DFT results

Ru(CH2C(CH)CH2) adsorbed on Ru(0001) precovered with 11.8 O per nm², 1.02 nm² cell by RPBE//rev-vdW-DF2 (remark: the same calculation in rev-vdW-DF2 missed its lab check on clean surfaces; it binds differently on the clean surface) -> shift in adsorption energy vs. the clean surface (positive if weaker) 2.20 eV
an isolated pair of neutral As and Sr atoms, lowest electronic state found, positive if the Sr end is positive by scalar-relativistic r2SCAN -> dipole at 0.3 Å internuclear separation 0.94 D, dipole at 0.35 Å internuclear separation -0.92 D, dipole at 0.4 Å internuclear separation 1.09 D, dipole at 0.45 Å internuclear separation 2.17 D, dipole at 0.5 Å internuclear separation 1.85 D, dipole at 0.6 Å internuclear separation 2.75 D
CH3CH2CH2CH(ads) → CH3CH2CH2C(ads) + H(ads) on the Ir(111) surface by RPBE//rev-vdW-DF2 (remark: not checked against measurements) -> energy change of the surface reaction, each species adsorbed on its own -0.95 eV
adsorbed CH3O on the Mo–Si-terminated t-MoSi2(110) surface (t = tetragonal) by rev-vdW-DF2 -> nearest surface Mo distance from adsorbate O 1.92 Å, longest C–H bond in the adsorbed species 1.11 Å, intra-adsorbate C–O bond length 1.40 Å
polar orthorhombic (Pca21) ZrO2 with Sc on 12.5% of the cation sites and compensating vacancies on 3.12% of the O sites, stress-free, one quasi-random Zr28Sc4O62 cell, uniform polarization reversal through the tetragonal structure by r2SCAN+rVV10 (remark: this method missed its lab check; the polar phase is strongly distorted; the path passes a structure below both polar states; real films switch at far lower fields) -> intrinsic switching field from the maximum slope of the energy path, forward 6.3 MV/cm, backward-switching intrinsic Ec, from the steepest gradient of the energy–polarization path 5.2 MV/cm
PtAl2 [Fm-3m], off-center N on Pt's site by RPBE (remark: not checked against measurements) -> formation energy above that of the most favorable N site, at the Pt-rich extreme where the formation energy of a native defect falls to zero 0.00 eV, formation energy above that of the most favorable N site, at the Al-rich extreme where the formation energy of a native defect falls to zero 0.00 eV, formation energy relative to the most stable N site, at the midpoint of the chemical potential range 0.00 eV
methylated amorphous SiO2 (a model of SiOCH), with 2.8 Si-CH3 and 1.4 OH per nm², MoOF4 adsorbed, 1.45 nm² cell by optB88-vdW//r2SCAN+rVV10 (remark: not checked against measurements; one patch of a glass that a learned potential made; the slab may have a lower form) -> molecular E_ads, negative for exothermic adsorption -0.88 eV
a-InGaZnO4 (low density, 5.53 g/cc), O atom (bonded to 3 In and 1 Zn at 2.10 to 2.29 Å), defect-free, quenched sample 5 by r2SCAN with semicore states (remark: such values missed their lab check; a learned potential made the glass) -> ¹⁷O quadrupolar coupling constant C_Q 2.25 MHz
N occupying the oxygen site in amorphous 2:1:1 In-Ga-Zn oxide, at an O site originally bonded to Ga at 1.86 Å, Ga at 1.90 Å, In at 2.05 Å by r²SCAN (remark: a learned potential made the glass; not checked against measurements, and a related check on crystals missed; one site in one model) -> ε(−1/+1) − Ev 0.81 eV
germanium (100)-(2×1) surface whose dimers each carry one OH and one H, with OH always on the same side of the row, etch step (*Ge)2(*GeH)Ge(OH) + HCl(g) → (*Ge)2(*GeH)GeCl + H2O(g) (HCl replacing OH), at the Ge that starts bonded to O at 1.80, Ge at 2.44, Ge at 2.45 and Ge at 2.52 Å, whose 1.80 Å bond breaks, 1.28 nm² cell by HSE06-D3(BJ)//r2SCAN+rVV10 with a CCSD(T) cluster correction (remark: not checked against measurements) -> ΔE_rxn with reactants and products at infinite separation -0.59 eV, final-state energy relative to the separated reactants (products still adsorbed) -1.15 eV, desorption energy of the gas-phase product 0.55 eV
amorphous HfO2 with 6.7 OH per nm², reaction O-[C3H9Si]* + Hf(MeCp)2Me(OMe) → O-Hf(MeCp)2(OMe)* + [C3H9Si]Me (Hf(MeCp)2Me(OMe) = methoxo(methyl)bis(methylcyclopentadienyl)hafnium) at a full inhibitor layer of (dimethylamino)trimethylsilane (bound by SiMe3(NMe2) + H* → SiC3H9* + C2H7N; 2.5 per nm²), 1.19 nm² cell by r2SCAN+rVV10 (remark: a spectator ligand has slipped on or left its metal; an unconfirmed saddle; one patch of a glass that a learned potential made) -> transition-state Bader charge of the reacting O atom -1.48 e, transition-state Bader charge of the reacting Si atom 2.96 e, transition-state Bader charge of the reacting Hf atom 2.34 e, transition-state Bader charge of the reacting C atom -0.71 e
Zn and Zr co-doped wurtzite AlN (16.7% and 16.7% of cation sites, respectively), (0001) film at +1% biaxial strain, one quasi-random Al32Zn8Zr8N48 cell by DFT-LDA (remark: the same calculation in r2SCAN+rVV10 missed its lab check) -> optical dielectric constant normal to the c-axis 5.69, ε∞ parallel to c 5.92
gaseous LaI3⁻, doublet, anion of: lanthanum triiodide by ωB97X-D3(BJ) -> zero-point energy 0.036 eV
Ti-substituted ZnO (P63mc, Zn-site dopant fraction 2.78%, dopant concentration 1.2×10²¹ cm⁻³), periodic array of neutral dopants, at the undoped r2SCAN lattice, no spin-orbit coupling by HSE06 on r2SCAN geometries (remark: not checked against measurements) -> change in VBM energy due to doping, with the host atom cores as reference -0.023 eV, Bloch character retained by the valence band edge 82 %, projection of the VBM state onto Ti 0.1 %, valence-band-edge spin splitting ΔEv (minority − majority) 0.014 eV, energy shift of the bottom of the conduction band on doping, with the cores of the host atoms lined up -0.229 eV, retained spectral weight at the conduction band minimum (CBM) 98 %
LaAlO3 glass, reaction La-O + HF → La-F + H-O of one molecule with one La-O bond, at one 2.53 Å bond picked for a low transition state, with the attacked La bonded to 6 O, and the leaving O to 1 Al and 3 La at angles of 96°, 98° and 174° to the bond by r2SCAN on r2SCAN+rVV10 geometries (remark: the same calculation in r2SCAN+rVV10 missed its lab check on reaction energies; a learned potential made the glass; other bonds change too; the search is unsure in glasses with a metal; the molecule falls apart with no barrier; the attacked bond doesn't fully break) -> ΔE_rxn (vs. free molecule + empty glass, negative = favourable) -1.89 eV
gas-phase reaction HfCl3(NEt2) → HfCl3 + NEt2 by ωB97M-V//PBE0-D3(BJ) (remark: not checked against measurements) -> bond dissociation enthalpy, ΔH_298 398.1 kJ/mol, reaction Gibbs free energy at 298 K and 1 bar 344 kJ/mol, reaction Gibbs free energy at 500 K and 1 bar 306 kJ/mol, reaction Gibbs free energy at 700 K and 1 bar 269 kJ/mol
reaction CoCp(CO)* → Co(CO)* + (Cp)* on Co(0001) by harmonic transition-state theory on rev-vdW-DF2 (remark: this method missed its lab check on barriers; the saddle has no imaginary mode on a rigid slab; the barrier may be far too high, as the path may not begin at the reactant's lowest pose) -> log10 kf(200 °C) in s⁻¹ 6.7, log10 kf(300 °C) in s⁻¹ 7.8, log10 kf(400 °C) in s⁻¹ 8.6, log10 of the reverse rate coefficient in s⁻¹ per surface site at 300 °C, for unit coverages of the reacting species 10.3
Al3V [I4/mmm], vanadium on the Al site, the 4d Al site, D022 structure by RPBE + dilute-defect thermodynamics (remark: not checked against measurements; it's magnetic in only some functionals) -> effective defect formation energy in the stoichiometric compound at low temperature 1.50 eV
anatase TiO2 [I41/amd], Fe on Ti's site, charge +2, spin 2, about Cs symmetry, nucleus: Fe with 6 O at 1.78 to 1.90 Å, part of the defect and with the most spin by r2SCAN on HSE06 geometries (remark: transition-metal guests' couplings missed their lab check; a lower, rearranged state exists; the orbital term is left out, and may be large) -> isotropic component of the ⁵⁷Fe A tensor -10.3 MHz, axial component T of the ⁵⁷Fe hyperfine tensor (A∥ = a_iso + 2T) 0.35 MHz
the reaction AlH(Me-amd)* → Al(Me-amd)* + H* on Rh(111), Me-amd: N,N'-dimethylacetamidinate by optB88-vdW//rev-vdW-DF2 (remark: the same calculation in rev-vdW-DF2 missed its lab check) -> activation barrier relative to the adsorbed reactant 0.07 eV
gaseous CHFI⁺, cation of: fluoroiodomethyl radical by ωB97M-V//ωB97X-D3(BJ) -> spin degeneracy of the electronic ground state 1
NH2/NH-terminated β-Si3N4(0001) (6.0 and 6.0 nm⁻², respectively), etch step (*N)SiF3 + H2O(g) → *NH + SiF3(OH)(g) (H2O breaking the last Si-N back bond; once the site has reacted with 2 HF; the site also has a dative bond), 1.50 nm² cell by HSE06-D3(BJ)//r2SCAN+rVV10 (remark: r2SCAN+rVV10 missed its lab check on barriers; the reference surface relaxed to a lower form) -> E(TS) − E(adsorbed state) 1.18 eV, ETS relative to the separated reactants 0.66 eV, ETS − E_products(ads) 1.63 eV
amorphous Ga-Zn oxide (Ga:Zn = 5:1), Zn atom (bonded to 5 O; to 4 O without the defect; 2.72 Å from the defect) at interstitial H (charge -1; as a hydroxyl; nearest metals Ga at 2.6 Å, Zn at 2.7 Å, Ga at 3.1 Å, Ga at 3.2 Å and Ga at 3.3 Å) by HSE06 on r2SCAN geometries (remark: such values missed their lab check; a learned potential made the glass; metals trap two of the electrons, and in HSE06 such forms are almost never as stable as charge +1; includes a lasting rearrangement of the glass) -> ⁶⁷Zn quadrupolar coupling constant C_Q 15.5 MHz
interstitial H at the coincidence interface of B20 CoSi(001) with Ta-terminated WC-type TaN(0001), one solute atom per 1.54 nm², matched at 8:21 surface cells, rotated by 0°, TaN strained by -0.5% and -1.5% by r²SCAN (remark: not checked against measurements; an idealized interface, with no sites tried inside the TaN; the host has moments that may be an artifact; the interface was relaxed in a higher electronic state) -> segregation energy at the most stable site, relative to an interstitial site in bulk CoSi (negative = favourable) -0.92 eV